Calculated properties

crystal  space group  method  result
tetragonal Cu2AuPS4  No. 121  DFT (r2SCAN)  mean Bader atomic volume of copper 13.3 Å³; mean Bader atomic volume of gold 23.3 Å³; mean Bader atomic volume of phosphorus 11.5 Å³; mean Bader atomic volume of sulfur 21.2 Å³
monoclinic C10H10Cl2  No. 4  r2SCAN+rVV10  mean Bader atomic volume of carbon 9.5 Å³; mean Bader atomic volume of hydrogen 6.2 Å³; mean Bader atomic volume of chlorine 29.7 Å³
rhombohedral Sr2Mg15Ag2  No. 166  DFT (r2SCAN)  mean Bader atomic volume of strontium 23.4 Å³; mean Bader atomic volume of magnesium 15.5 Å³; mean Bader atomic volume of silver 36.5 Å³
Cr23C6-type Fe23B6  -  DFT (r2SCAN)  mean Bader atomic volume of iron 10.9 Å³; mean Bader atomic volume of boron 8.8 Å³
Ti5VC5  C2/m  DFT (r2SCAN)  mean Bader atomic volume of titanium 9.6 Å³; mean Bader atomic volume of vanadium 7.9 Å³; mean Bader atomic volume of carbon 12.5 Å³
tetragonal ZrNbCu2Ge4  No. 99  DFT (r2SCAN)  mean Bader atomic volume of zirconium 14.1 Å³; mean Bader atomic volume of niobium 14.8 Å³; mean Bader atomic volume of copper 12.5 Å³; mean Bader atomic volume of germanium 18.1 Å³
monoclinic LiHgPd2F8  No. 12  DFT (r2SCAN)  mean Bader atomic volume of lithium 3.2 Å³; mean Bader atomic volume of mercury 18.2 Å³; mean Bader atomic volume of palladium 14.5 Å³; mean Bader atomic volume of fluorine 13.8 Å³
Mn2Ga4O9  C2/c  r2SCAN+U  mean Bader atomic volume of manganese 7.9 Å³; mean Bader atomic volume of gallium 7.1 Å³; mean Bader atomic volume of oxygen 11.5 Å³
LuCu6O8  Fm-3m  DFT (r2SCAN)  mean Bader atomic volume of lutetium 10.9 Å³; mean Bader atomic volume of copper 14.0 Å³; mean Bader atomic volume of oxygen 11.8 Å³
Sr3TaO6  C2/m  DFT (r2SCAN)  mean Bader atomic volume of strontium 17.2 Å³; mean Bader atomic volume of tantalum 8.9 Å³; mean Bader atomic volume of oxygen 15.7 Å³
triclinic PbSi7P10  No. 1  DFT (r2SCAN)  mean Bader atomic volume of lead 29.1 Å³; mean Bader atomic volume of silicon 9.0 Å³; mean Bader atomic volume of phosphorus 27.8 Å³
monoclinic C13H22O2  No. 9  r2SCAN+rVV10  mean Bader atomic volume of carbon 8.7 Å³; mean Bader atomic volume of hydrogen 6.3 Å³; mean Bader atomic volume of oxygen 15.6 Å³
BaMgAg2In  I-4m2  DFT (r2SCAN)  mean Bader atomic volume of barium 28.8 Å³; mean Bader atomic volume of magnesium 9.8 Å³; mean Bader atomic volume of silver 32.0 Å³; mean Bader atomic volume of indium 30.4 Å³
hexagonal Co2SbTe2  No. 194  r2SCAN+rVV10  mean Bader atomic volume of cobalt 12.3 Å³; mean Bader atomic volume of antimony 19.9 Å³; mean Bader atomic volume of tellurium 28.3 Å³
BaFeP  P4/nmm  r2SCAN+rVV10  mean Bader atomic volume of barium 40.0 Å³; mean Bader atomic volume of iron 12.0 Å³; mean Bader atomic volume of phosphorus 24.9 Å³
Ti4ON3  Pm-3m  DFT (r2SCAN)  mean Bader atomic volume of titanium 7.9 Å³; mean Bader atomic volume of oxygen 10.0 Å³; mean Bader atomic volume of nitrogen 11.5 Å³
Ba2FeSbO6  Fm-3m  r2SCAN+U  mean Bader atomic volume of barium 20.8 Å³; mean Bader atomic volume of iron 7.7 Å³; mean Bader atomic volume of antimony 8.8 Å³; mean Bader atomic volume of oxygen 12.6 Å³
Sc7CBr12  R3  r2SCAN+rVV10  mean Bader atomic volume of scandium 11.3 Å³; mean Bader atomic volume of carbon 19.8 Å³; mean Bader atomic volume of bromine 32.6 Å³
monoclinic Ca3RhGa3  No. 12  DFT (r2SCAN)  mean Bader atomic volume of calcium 15.5 Å³; mean Bader atomic volume of rhodium 26.3 Å³; mean Bader atomic volume of gallium 30.2 Å³
Ag7Au  Fm-3m  DFT (r2SCAN)  mean Bader atomic volume of silver 16.9 Å³; mean Bader atomic volume of gold 19.9 Å³
orthorhombic KUWO6  No. 74  r2SCAN+U  mean Bader atomic volume of potassium 25.7 Å³; mean Bader atomic volume of uranium 15.5 Å³; mean Bader atomic volume of tungsten 8.5 Å³; mean Bader atomic volume of oxygen 16.9 Å³
trigonal RbKZrBr6  No. 163  r2SCAN+rVV10  mean Bader atomic volume of rubidium 29.4 Å³; mean Bader atomic volume of potassium 22.4 Å³; mean Bader atomic volume of zirconium 12.7 Å³; mean Bader atomic volume of bromine 42.8 Å³
orthorhombic Ti6MoFe5  No. 71  DFT (r2SCAN)  mean Bader atomic volume of titanium 10.1 Å³; mean Bader atomic volume of molybdenum 19.7 Å³; mean Bader atomic volume of iron 16.8 Å³
rhombohedral Rb4Sc3PaSe8  No. 166  r2SCAN+rVV10  mean Bader atomic volume of rubidium 27.4 Å³; mean Bader atomic volume of scandium 11.4 Å³; mean Bader atomic volume of protactinium 21.7 Å³; mean Bader atomic volume of selenium 35.6 Å³